Computed values

SCAN predicts that a sheet of InGa2TeSe2 (+3% uniaxial strain in its plane, at right angles to a shortest lattice vector) (remark: doubtful) has an IP of 5.43 eV.
LDA gives a two-dimensional structure of GaB3N2P2 (+1% uniaxial strain in its plane, at right angles to a shortest lattice vector) (remark: doubtful) an IP of 5.38 eV.
HSE06 predicts that a two-dimensional structure of ScGeBiTe4 (+1.5% biaxial strain in its plane) (remark: doubtful) has an IP of 6.27 eV.
PBEsol gives a two-dimensional structure of ScAlCl6 (+0.75% biaxial strain in its plane) an IP of 8.05 eV.
WC gives a sheet of Ge2SSe an IP of 4.40 eV.
r²SCAN predicts that a two-dimensional structure of MgI2 has an IP of 6.78 eV.
BLYP predicts that a two-dimensional structure of TiSn2Se6 has an IP of 5.50 eV.
PBEsol predicts that a two-dimensional structure of Ge2S3Se has an IP of 5.75 eV.
vdW-DF-C09 gives a two-dimensional structure of ZnI2 an IP of 6.06 eV.
r²SCAN gives a two-dimensional structure of MoSSe (remark: doubtful) an IP of 6.17 eV.
HLE17 predicts that a sheet of NbSe2Cl2 (-1% uniaxial strain in its plane, at right angles to a shortest lattice vector) has an IP of 6.89 eV.
PBEsol predicts that a two-dimensional structure of B2NP (on the lattice of B2NAs) has an IP of 5.51 eV.
r2SCAN+rVV10 predicts that a two-dimensional structure of CdSn5O6 (+1.6% biaxial strain in its plane) (remark: doubtful) has an IP of 5.05 eV.
LAK gives a two-dimensional structure of ScSbSe3 (+0.8% biaxial strain in its plane) (remark: doubtful) an IP of 6.73 eV.
PBEsol+U predicts that a two-dimensional structure of AmOBr (+2.25% biaxial strain in its plane) has an IP of 6.63 eV.
HSE06 predicts that a two-dimensional structure of W2S2SeTe (remark: doubtful) has an IP of 5.84 eV.
LDA gives a sheet of Sb2S3 (+1.6% uniaxial strain along a shortest lattice vector, other dimensions held) an IP of 5.66 eV.
SCAN+rVV10 predicts that a two-dimensional structure of Sn4Se3Te (+2.25% biaxial strain in its plane) has an IP of 4.80 eV.
HSEsol gives a two-dimensional structure of BiSbTe3 an IP of 5.47 eV.
HSE06@PBE gives a sheet of InSbGeTe4 (remark: doubtful) an IP of 4.91 eV.
PBEsol gives a sheet of Sb4SSeTe4 (+2% uniaxial strain along a shortest lattice vector) (remark: doubtful) an IP of 4.96 eV.
r²SCAN predicts that a two-dimensional structure of CdBr2 (+1% uniaxial strain in its plane, at right angles to a shortest lattice vector) has an IP of 7.63 eV.
HSEsol gives a sheet of SnInBiTe4 (+3% uniaxial strain along a shortest lattice vector, other dimensions held) (remark: doubtful) an IP of 5.05 eV.
HSE06@PBE predicts that a two-dimensional structure of HfSn2S6 has an IP of 7.23 eV.